| crystal | symmetry | method | remark | magnetization M [Bohr magnetons per atom] |
|---|---|---|---|---|
| YGaSn2 | Cmcm | r²SCAN | - | 0.0 |
| rhombohedral Ir6Rh | No. 148 | r²SCAN | - | 0.0 |
| hexagonal CaHgO2 | No. 194 | r²SCAN | - | 0.0 |
| orthorhombic KO2Sc | No. 33 | r²SCAN | - | 0.0 |
| monoclinic InPaPt2 | No. 11 | r²SCAN | - | 0.0 |
| Ca3NiMnO6 | R-3c | r2SCAN+U | the magnetic order is undecided | 0.1 |
| orthorhombic SSbTa4 | No. 51 | r²SCAN | - | 0.0 |
| trigonal AlLaO6W | No. 163 | r²SCAN | - | 0.0 |
| trigonal As12Ga23P11Si2 | No. 156 | HSE06 | - | 0.0 |
| trigonal Ag2Lu4Na3O10Y | No. 164 | r²SCAN | - | 0.0 |
| trigonal CGaNSi | No. 156 | r²SCAN | - | 0.0 |
| Rb2Ge2SiO7 | P21 | r2SCAN+rVV10 | - | 0.0 |
| monoclinic NiP6Rh | No. 12 | r²SCAN | - | 0.0 |
| hexagonal CHf2Si | No. 194 | r²SCAN | - | 0.0 |
| rhombohedral Mg3O6W | No. 146 | r²SCAN | - | 0.0 |
| monoclinic Bi2O6S | No. 15 | r²SCAN | - | 0.0 |
| tetragonal CrNb4Sb4 | No. 87 | r²SCAN | - | 0.0 |
| monoclinic Au6Co5MnO12 | No. 12 | HSE06 | the magnetic order is undecided | 0.2 |
| trigonal F6Nb3S2Se4Si2 | No. 143 | optB86b-vdW | - | 0.0 |
| monoclinic B4C32Cs3 | No. 10 | r²SCAN | - | 0.0 |
| Cd2SiAs2Br2 | P-4m2 | r2SCAN+rVV10 | - | 0.0 |
| orthorhombic Ge3PSi12Zr8 | No. 25 | r²SCAN | - | 0.0 |
| triclinic Ac2S7Si2 | No. 2 | r²SCAN | - | 0.0 |
| tetragonal Ag8Ga6Mg16PbS32Zn | No. 111 | r2SCANh | - | 0.0 |
| Hf16Ni31CdAl16 | I-43m | r²SCAN | - | 0.0 |
| tetragonal BeCuO2 | No. 131 | r2SCAN+U | - | 0.0 |
| Na5InTe3 | Pnma | r2SCAN+rVV10 | - | 0.0 |
| orthorhombic BaO9Si4 | No. 40 | HSE06 | - | 0.0 |
| monoclinic As8Ni2Zr7 | No. 6 | r²SCAN | - | 0.0 |
| monoclinic AgIrLa2 | No. 11 | r²SCAN | - | 0.0 |
| hexagonal BiRh3Sn | No. 187 | r2SCAN+rVV10 | - | 0.0 |
| orthorhombic La2SbSi | No. 63 | r²SCAN | - | 0.0 |